[DFT-PBEsol] trigonal Ag2LaSrGe2 [#164]: bulk modulus K = 59 GPa
[DFT-PBEsol] Zr3Ni4Si2 [P-62m]: bulk modulus K = 174 GPa
[DFT-PBEsol] orthorhombic LaCa3Ge2 [#26]: bulk modulus K = 41 GPa
[DFT-PBEsol] monoclinic Nb2TaSc3C6 [#12]: bulk modulus K = 242 GPa
[PET-OMat-S (machine-learned potential)] Rh2Co4Pt [R3m]: bulk modulus K = 206 GPa
[PET-OMat-S (machine-learned potential)] monoclinic Cr2W8Nb3TiTa2 [#6]: bulk modulus K = 234 GPa
[EAM (force field)] rhombohedral MoW3Ta3 [#160]: bulk modulus K = 250 GPa
[rVV10] trigonal GeBiTe3 [#162]: bulk modulus K = 26 GPa
[PET-MAD-S 1.6+D3(BJ) (machine-learned potential)] rhombohedral SbAt3 [#148]: bulk modulus K = 14 GPa
[DFT-PBEsol] orthorhombic Ba2HgSbBi [#36]: bulk modulus K = 30 GPa
[DFT-r2SCAN] triclinic OsCr3S4 [#2]: bulk modulus K = 152 GPa
[MACE-MPA-0 (machine-learned potential)] orthorhombic ordered AlP0.4Sb0.6 [#44]: bulk modulus K = 66 GPa
[PET-OMat-S (machine-learned potential)] monoclinic Ni3CuCa4Si8 [#12]: bulk modulus K = 78 GPa
[MACE-MPA-0 (machine-learned potential)] Ta4VMo [I4/mmm]: bulk modulus K = 218 GPa
[DFT (LDA)] tetragonal CuNi2Ru [#123]: bulk modulus K = 264 GPa
[DFT-PBEsol] Ca3AgGa3Sn2 [P-62m]: bulk modulus K = 54 GPa
[PET-OMAD-S (machine-learned potential)] orthorhombic SrBa3SeTe3 [#38]: bulk modulus K = 34 GPa
[DFT-PBEsol] tetragonal CdAg2SiTe4 [#121]: bulk modulus K = 47 GPa
[PET-OMAD-S (machine-learned potential)] monoclinic In3AgAu6 [#11]: bulk modulus K = 90 GPa
[DFT-PBEsol] rhombohedral CuAgCo2 [#166]: bulk modulus K = 174 GPa
[DFT-HSE06] cubic AlNiMoTa [#216]: bulk modulus K = 201 GPa
[MACE-MPA-0 (machine-learned potential)] orthorhombic Li4OBrCl [#63]: bulk modulus K = 40 GPa
[HISS] tetragonal PdRbCsH4 [#119]: bulk modulus K = 13 GPa
[DFT-PBEsol] cubic Ca4PoTe3 [#221]: bulk modulus K = 39 GPa